DFT results

hybrid DFT (HSE06) run on Fr2Ga2P2O (C2/m, #12) finished: average P-site bond length (3 nearest neighbors) = 2.442 Å
DFT (r2SCAN) run on InPS (P2_1/m, #11) finished: average P-site bond length (3 nearest neighbors) = 2.406 Å